Computed values

| Formula | Space group | Method | Remark | Magnetic moment [Bohr magnetons per atom] |
|---|---|---|---|---|
| BaSr4Lu2Bi4O18 | #4 | r2SCANh | - | 0.00 |
| Ru2B3 | #194 | DFT (r2SCAN) | - | 0.00 |
| Bi | #220 | r2SCAN+rVV10 | - | 0.00 |
| MoAlCN | #186 | DFT (r2SCAN) | - | 0.00 |
| WO2 | #62 | DFT (r2SCAN) | - | 0.00 |
| Ba4CuInBi4 | #62 | DFT (r2SCAN) | - | 0.00 |
| CoNi3Sn4 | P-3m1 | DFT (r2SCAN) | - | 0.00 |
| PdZrF8 | #2 | r2SCAN+rVV10 | - | 0.00 |
| Cr2SnSe5 | P21/m | r2SCAN+rVV10 | the magnetic order is undecided | 0.75 |
| Cr2CoGa | #123 | DFT (r2SCAN) | - | 0.00 |
| HfW2O6 | #136 | DFT (r2SCAN) | - | 0.00 |
| V4Si | Pmn21 | DFT (r2SCAN) | - | 0.00 |
| Be3In2O4 | #119 | DFT (r2SCAN) | - | 0.00 |
| Rh3SbTe5 | #10 | r2SCAN+rVV10 | - | 0.00 |
| VRh2Pt | #123 | DFT (r2SCAN) | - | 0.00 |
| La4Ti2O9 | #13 | r2SCAN+U | - | 0.07 |
| Ni3IrO6 | R3 | r2SCAN+U | - | 0.30 |
| Fe2Ru3RhSn2 | I-42d | DFT (r2SCAN) | - | 1.14 |
| NiTe2O5 | #62 | r2SCAN+U | - | 0.00 |
| LiYMo3O8 | #156 | r2SCAN+rVV10 | - | 0.00 |
| SrNb2O6 | #123 | DFT (r2SCAN) | - | 0.00 |
| Hg2Te | #44 | r2SCAN+rVV10 | - | 0.00 |
| Y2NiF8 | #12 | r2SCAN+U | the magnetic order is undecided | 0.00 |
| TmTe | #109 | DFT (r2SCAN) | 4f moments left out | 0.00 |